| Formula | Space group | Functional | Magnetic moment per atom [μB per atom] | lab value |
|---|---|---|---|---|
| Mg2MnCr3S8 | R-3m | DFT-r2SCAN | 0.93 | - |
| Ca4MnFe3O10 | P21/c | r2SCAN+U | 0.00 | - |
| Ti5B2Se | #140 | DFT-r2SCAN | 0.00 | - |
| SRO | #65 | DFT-r2SCAN | 0.00 | SrRuO3 (perovskite): saturation moment per atom = 0.32 μB (approximate, ground state) |
| Y2Co3CuGe4 | #115 | DFT-r2SCAN | 0.00 | - |
| Y4SbAs2 | #63 | r2SCAN+rVV10 | 0.00 | - |
| BaMgIrO6 | P312 | DFT-r2SCAN | 0.00 | - |
| V4MoAl | P4/mmm | DFT-r2SCAN | 0.00 | - |
| Ni5Pt7 | Cmmm | DFT-r2SCAN | 0.59 | - |
| YbTcRhSi2 | I-4m2 | DFT-r2SCAN | 0.00 | - |
| Zr4Zn3 | P6/mmm | DFT-r2SCAN | 0.00 | - |
| Sr2ReO3N | #63 | DFT-r2SCAN | 0.06 | - |